When Au_4 on monolayer h-BN (lowest-energy geometry found, no chemical reaction with the support) is calculated with rev-vdW-DF2 (remark: the same calculation in r2SCAN+rVV10 missed its lab check), the binding energy per atom against isolated adatoms (positive if bound) is 1.50 eV, the energy to detach one atom as an isolated adatom is 2.46 eV, the energy per atom relative to the bulk metal is 1.49 eV, the binding energy per atom against free atoms (positive if bound) is 1.88 eV and the energy to split into adsorbed clusters of 2 and 2 atoms is 0.92 eV.

We ran r2SCAN+rVV10 on W_2 cluster on the clean α-Al2O3(0001) surface (lowest-energy geometry found, no chemical reaction with the support) (remark: this method missed its lab check) and found that its binding energy per atom against isolated adatoms (positive if bound) is 1.46 eV, its energy to detach one atom as an isolated adatom is 2.92 eV, its energy per atom relative to the bulk metal is 4.65 eV and its binding energy per atom against free atoms (positive if bound) is 3.70 eV.

When a cluster of 6 Rh atoms on α-cristobalite SiO2(101) with 4.9 surface Cl per nm² (lowest-energy geometry found, no chemical reaction with the support) is calculated with HSE06+D3(BJ)//r2SCAN+rVV10 (remark: the same calculation in r2SCAN+rVV10 missed its lab check; may include a change of the surface itself; an atom lies within the surface; rests on an intact structure that is metastable against reacting with the surface), the binding energy per atom against isolated adatoms (positive if bound) is 1.32 eV, the binding energy per atom against free atoms (positive if bound) is 2.55 eV and the energy to split into adsorbed clusters of 4 and 2 atoms is 3.14 eV.

We ran rev-vdW-DF2 on a supported Ir_6 cluster on NH2- and NH-covered β-Si3N4(10-10) (4.5 and 4.5 per nm², respectively) (lowest-energy geometry found, no chemical reaction with the support) (remark: the same calculation in r2SCAN+rVV10 missed its lab check; an atom lies within the surface; may include a change of the surface itself; rests on an intact structure that is metastable against reacting with the surface) and found that its binding energy per atom against isolated adatoms (positive if bound) is 2.36 eV and its energy to detach one atom as an isolated adatom is 3.22 eV.

We ran r2SCAN+rVV10 on 3-atom Pt cluster on clean Si(100), p(2×2) asymmetric-dimer reconstruction (most stable structure found, including reactions with the surface) (remark: this method missed its lab check; an atom lies within the surface; it reacts with the surface, and a lower structure may well be missing) and found that its binding energy per atom against isolated adatoms (positive if bound) is 0.88 eV.

We ran HSE06+D3(BJ)//r2SCAN+rVV10 on a supported Ru_2 cluster on SiC(0001) (4H polytype, one terminal H on every top Si site) (most stable structure found, including reactions with the surface) (remark: the same calculation in r2SCAN+rVV10 missed its lab check; it reacts with the surface, and a lower structure may well be missing) and found that its binding energy per atom against isolated adatoms (positive if bound) is 0.92 eV and its binding energy per atom against free atoms (positive if bound) is 3.85 eV.

We ran RPBE on a 5-atom Mo cluster on TiN(111), with a full layer of NH in the places of the next N (lowest form found, unreacted with the surface) (remark: the same calculation in r2SCAN+rVV10 missed its lab check; rests on an intact structure that is metastable against reacting with the surface; an idealized termination) and found that its binding energy per atom against isolated adatoms (positive if bound) is 0.92 eV, its energy to detach one atom as an isolated adatom is 1.11 eV, its energy per atom relative to the bulk metal is 2.26 eV, its binding energy per atom against free atoms (positive if bound) is 3.39 eV and its energy to split into adsorbed clusters of 3 and 2 atoms is 2.56 eV.

When adsorbed Rh cluster of size n = 4 on Pt(111) (lowest-energy geometry found, no chemical reaction with the support) is calculated with RPBE (remark: the same calculation in r2SCAN+rVV10 missed its lab check), the binding energy per atom against isolated adatoms (positive if bound) is 0.46 eV, the energy to detach one atom as an isolated adatom is 0.62 eV, the energy per atom relative to the bulk metal is 0.92 eV, the binding energy per atom against free atoms (positive if bound) is 4.06 eV and the energy to split into adsorbed clusters of 2 and 2 atoms is 0.79 eV.